{"compound": "MnF2", "space_group": "P-3m1", "method": "r2SCAN+rVV10", "remark": "the magnetic order is undecided", "net magnetic moment [μB/atom]": 1.67}
{"compound": "BaBiInWO6", "space_group": "P21/m", "method": "r2SCAN", "density [g/cm³]": 7.84, "energy above competing phases [meV/atom]": 199, "cohesive energy [eV/atom]": 5.27}
{"compound": "tetragonal CaO4Rb2Si", "space_group": "I-4, no. 82", "method": "HSE06", "net magnetic moment [μB/atom]": 0.00}
{"compound": "tetragonal HfPt3Sb2Sc2Sn", "space_group": "I-4m2, no. 119", "method": "an optimally tuned hybrid (PBE-based)", "tuned share of exact exchange at short range [%]": 16.4, "spread of the Wannier function that it's tuned on [Å²]": 5.35}